Simulation summary

## wurtzite GaN alloyed with In at 25% of the cation sites, single-domain, fully relaxed Ga36In12N48 supercell, one special quasi-random structure
r2SCAN results
remark: not checked against measurements
elastic constant C11: 315 GPa
elastic constant C12: 126 GPa
elastic constant C13: 96 GPa
elastic constant C33: 339 GPa
elastic constant C44: 82 GPa

## polar Pca2₁ phase of ZrO2 with 12.5 cat.% Te, zero stress, single Zr28Te4O64 SQS, single domain, axis 1 ∥ long axis, axis 3 ∥ P (fluorite reference)
PBEsol results
remark: not checked against measurements
elastic constant C11: 334 GPa
elastic constant C22: 332 GPa
elastic constant C33: 331 GPa
elastic constant C23: 119 GPa
elastic constant C13: 110 GPa
elastic constant C12: 144 GPa

## Mg and Si co-doped wurtzite AlN (8.33% and 8.33% of cation sites, respectively), single-domain (0001) epitaxial film, +2% biaxial strain, alloy modeled by one Al40Mg4Si4N48 SQS
PBEsol results
remark: not checked against measurements
elastic constant C11: 328 GPa
elastic constant C12: 106 GPa
elastic constant C13: 104 GPa
elastic constant C33: 277 GPa
elastic constant C44: 114 GPa

## wurtzite GaN with Ca on 12.5% of the cation sites and Hf on 12.5% of the cation sites, stress-free, one quasi-random Ga36Ca6Hf6N48 cell, single domain
r2SCAN results
remark: not checked against measurements
elastic constant C11: 269 GPa
elastic constant C12: 128 GPa
elastic constant C13: 107 GPa
elastic constant C33: 249 GPa
elastic constant C44: 74 GPa